{"compound": "tetragonal BaIr4In2Ge4", "space_group": "I-42m", "method": "HSE06", "calculated band gap [eV]": 0.58}
{"compound": "monoclinic SnGe2O6", "space_group": "C2/c", "method": "r2SCAN", "volume [Å³/atom]": 13.3}
{"compound": "monoclinic Ba2Sr8Zn", "space_group": "C2/m", "method": "r2SCAN", "volume [Å³/atom]": 53.6}
{"compound": "Ba2OSe", "space_group": "I-42d", "method": "r²SCAN+rVV10", "mean Bader basin volume (Ba) [Å³]": 28.3, "mean Bader basin volume (O) [Å³]": 19.2, "mean Bader basin volume (Se) [Å³]": 42.4}